{"compound": "HgGeNAs", "space_group": "P3m1, trigonal", "method": "MS2", "remark": "doubtful: it includes the strain energy of another functional's geometry", "formation enthalpy [eV atom⁻¹]": 0.4}
{"compound": "InGaPAs", "space_group": "P3m1, trigonal", "method": "PET-MAD-S 1.6 (machine-learned potential)", "formation enthalpy [eV atom⁻¹]": -0.4}
{"compound": "Hf₂ZrSe₆", "space_group": "Immm, orthorhombic", "method": "DFT-PBE", "remark": "doubtful: it includes the strain energy of another functional's geometry", "formation enthalpy [eV atom⁻¹]": -1.0}
{"compound": "Na2NiCr3O8", "space_group": "R-3m", "method": "PBE+U", "formation enthalpy [eV atom⁻¹]": -1.9}
{"compound": "Hf3GeO8", "space_group": "Cm", "method": "MACE-MPA-0+D3(BJ) (machine-learned potential)", "formation enthalpy [eV atom⁻¹]": -3.2}
{"compound": "thallium tetrafluoroaluminate", "space_group": "C2/c, monoclinic", "method": "DFT-PBE", "remark": "doubtful: it includes the strain energy of another functional's geometry", "formation enthalpy [eV atom⁻¹]": -2.9}
{"compound": "Mn₃SnC", "space_group": "P-4m2, tetragonal", "method": "DFT-PBE", "formation enthalpy [eV atom⁻¹]": 0.0}
{"compound": "SrCaHfNbO6", "space_group": "F-43m", "method": "revTPSS", "remark": "doubtful: it includes the strain energy of another functional's geometry", "formation enthalpy [eV atom⁻¹]": -3.0}